Simulation summary

Rb2CdCl2Br2 (space group I4/mmm) by PBE0 → elastic stiffness constant C33 30.78 GPa, elastic stiffness constant C44 4.90 GPa, isotropic Poisson ratio (VRH) 0.310, speed of sound (longitudinal, polycrystalline) 2.812 km/s, vt (polycrystal) 1.475 km/s, θD^el 151.5 K
tetragonal SrYZn (space group I4/mmm) by PBEsol → elastic stiffness constant C33 49.56 GPa, elastic stiffness constant C44 14.13 GPa, Drude plasma energy ħω_p averaged over directions 2.263 eV, in-plane Drude plasma frequency 2.656 eV, Drude plasma energy ħω_p along the c axis 1.121 eV, directionally averaged resistivity–mean free path product 18.47 10⁻¹⁶ Ω m²
tetragonal AuPO4 (space group I-4) by PBEsol → elastic stiffness constant C33 62.65 GPa, elastic stiffness constant C44 30.68 GPa, isotropic Poisson ratio (VRH) 0.203, speed of sound (longitudinal, polycrystalline) 4.322 km/s, vt (polycrystal) 2.637 km/s, θD^el 373.6 K
Co2GaGe2 (space group P-3m1) by PBEsol → elastic stiffness constant C33 342.8 GPa, elastic stiffness constant C44 60.91 GPa, isotropic Poisson ratio (VRH) 0.315, speed of sound (longitudinal, polycrystalline) 5.428 km/s, vt (polycrystal) 2.821 km/s, θD^el 396.2 K
hexagonal Zn4Pd2GaAl (space group P-6m2) by PBEsol → elastic stiffness constant C33 182.1 GPa, elastic stiffness constant C44 35.06 GPa, isotropic Poisson ratio (VRH) 0.339, speed of sound (longitudinal, polycrystalline) 4.781 km/s, vt (polycrystal) 2.361 km/s, θD^el 318.9 K
Ga2AlN2As (space group P3m1) by PBEsol → elastic stiffness constant C33 253.7 GPa, elastic stiffness constant C44 32.57 GPa, isotropic Poisson ratio (VRH) 0.317, empirically estimated Vickers hardness 7.507 GPa, speed of sound (longitudinal, polycrystalline) 5.942 km/s, vt (polycrystal) 3.078 km/s
rhombohedral NaTaN2 (space group R-3m) by PBEsol → elastic stiffness constant C33 201.8 GPa, elastic stiffness constant C44 54.25 GPa, isotropic Poisson ratio (VRH) 0.213, speed of sound (longitudinal, polycrystalline) 5.845 km/s, vt (polycrystal) 3.529 km/s, θD^el 509.8 K
hexagonal Ir2Si3 (space group P6_3/mmc) by PBEsol → elastic stiffness constant C33 459.2 GPa, elastic stiffness constant C44 98.11 GPa, isotropic Poisson ratio (VRH) 0.367
tetragonal Hf2ZrCN2 (space group I4/mmm) by PBEsol → elastic stiffness constant C33 558.6 GPa, elastic stiffness constant C44 159.0 GPa, Drude plasma energy ħω_p averaged over directions 6.530 eV, in-plane Drude plasma frequency 7.285 eV, Drude plasma energy ħω_p along the c axis 4.667 eV, directionally averaged resistivity–mean free path product 10.50 10⁻¹⁶ Ω m²
WTi3SSe7 (space group P3m1) by rVV10 → elastic stiffness constant C33 41.19 GPa, elastic stiffness constant C44 5.59 GPa, isotropic Poisson ratio (VRH) 0.308
tetragonal Y2AuO2 (space group I4/mmm) by HSE06 → elastic stiffness constant C33 143.6 GPa, elastic stiffness constant C44 18.21 GPa, isotropic Poisson ratio (VRH) 0.319, speed of sound (longitudinal, polycrystalline) 4.279 km/s, vt (polycrystal) 2.208 km/s, θD^el 281.6 K
tetragonal LiZn2ScSe4 (space group I-42m) by PBEsol → elastic stiffness constant C33 66.46 GPa, elastic stiffness constant C44 14.46 GPa, isotropic Poisson ratio (VRH) 0.368, speed of sound (longitudinal, polycrystalline) 3.900 km/s, vt (polycrystal) 1.781 km/s, θD^el 207.7 K
tetragonal CaRuN (space group P4_2/mmc) by HISS → elastic stiffness constant C33 139.0 GPa, elastic stiffness constant C44 49.94 GPa, isotropic Poisson ratio (VRH) 0.278, speed of sound (longitudinal, polycrystalline) 6.455 km/s, vt (polycrystal) 3.580 km/s, θD^el 476.8 K
tetragonal Sc2NbGaC (space group P4/mmm) by HISS → elastic stiffness constant C33 382.9 GPa, elastic stiffness constant C44 94.58 GPa, isotropic Poisson ratio (VRH) 0.203, speed of sound (longitudinal, polycrystalline) 7.329 km/s, vt (polycrystal) 4.475 km/s, θD^el 576.9 K
tetragonal Sc3Li2Zn (space group P4/mmm) by r²SCAN → elastic stiffness constant C33 55.91 GPa, elastic stiffness constant C44 31.84 GPa, isotropic Poisson ratio (VRH) 0.278, speed of sound (longitudinal, polycrystalline) 5.147 km/s, vt (polycrystal) 2.855 km/s, θD^el 347.1 K
rhombohedral CsAsSTe (space group R3m) by PBEsol → elastic stiffness constant C33 74.46 GPa, elastic stiffness constant C44 20.66 GPa, isotropic Poisson ratio (VRH) 0.282, speed of sound (longitudinal, polycrystalline) 3.453 km/s, vt (polycrystal) 1.902 km/s, θD^el 204.4 K